crystal; system; functional; remark; result
a free-standing (110) film of 6 cation layers cut from tetragonal (P42/nmc) HfO2; indexed on a 3.6 × 3.6 × 5.2 Å cell, with 1 NH3 taken up on each face per 26 Å² cell; r2SCAN+rVV10; "not checked against measurements; the film left that phase as it relaxed, and what it became depends on the search; the bare film was held to its symmetry"; energy change from the bare film (per NH3 taken up, negative if favorable) -2.726 eV
slab model of the orthorhombic Pbcn ZrO2 (011) surface (free-standing, 8 cation layers); 2 adsorbed H2O per face per 38 Å² surface unit cell, indices based on a 5.0 × 5.6 × 5.2 Å unit cell; PBEsol on r2SCAN+rVV10 geometries; "the same calculation in r2SCAN+rVV10 missed its lab check; the Pbcn crystal isn't quite a minimum; it may have no barrier to the lower form; rough, as the bare film leaves this phase; only metastable"; energy change from the bare film (per H2O taken up, negative if favorable) -1.358 eV
slab model of the orthorhombic Pca21 Hf0.5Zr0.5O2 (011) surface (free-standing, 8 cation layers); polarized along c, alternating planes of hafnium and zirconium, ion pairs added at 1 per 37 Å², F⁻ on the positive face and H⁺ on the negative face; HSE06 on r2SCAN+rVV10 geometries; "not checked against measurements; rough, as the bare film leaves this phase"; energy change from the bare film (per pair of charges put on the faces, taking up HF, negative if favorable) -1.346 eV